Simulation summary

Ga$_3$InSeTe$_3$ in P3m1, under biaxial strain of +1.5% in the (0001) plane
functional: PET-OMat-S+D3(BJ) (machine-learned potential)
energy relative to the unstrained structure: 3.405 meV per atom
direction-averaged in-plane stress σ$_{ip}$ (positive for tension): 1.193 GPa

ordered Sc$_{0.5}$Al$_{0.5}$N in P3m1, -0.75% strain applied along the [11$\bar{2}$0] axis
functional: OFR2
energy relative to the unstrained structure: 0.397 meV per atom
applied uniaxial stress (σ > 0 for tension): -1.356 GPa

RbLiZnF6 in P312, +0.75% uniaxial strain along [0001]
functional: BEEF-vdW
energy relative to the unstrained structure: -0.072 meV per atom
applied uniaxial stress (σ > 0 for tension): 0.142 GPa

Al$_2$Y in P6/mmm, under biaxial strain of +2% in the (0001) plane
functional: HSE06
remark: doubtful
energy relative to the unstrained structure: 9.866 meV per atom